Calculated properties

Compound & Symmetry & Theory & Remark & ΔE$_{mix}$ vs. P4/mmm TaW$_3$Mo$_2$ and P4/mmm TaTi$_3$Mo$_2$ [meV atom⁻¹] \\
\hline
tetragonal Ta$_2$Ti$_5$WMo$_4$ & I4/mmm & DFT (PBEsol) & doubtful: the cell and its end members may not have kept one structure & 5.947 \\